formula, space group, case, method, remark, substitutional energy [eV]
ordered W0.5Mo0.5Te2, P-6m2, "Br substitutional on Te (BrTe) (next to 3 Mo), sublattice concentration 1/16", PET-MAD-S 1.6 (machine-learned potential), doubtful: it includes the strain energy of another functional's geometry, 0.25
NbTa6N7, Pm, "Ti substitutional on Ta (TiTa) (site 2 of 3), sublattice concentration 1/12", HSE, -, -0.34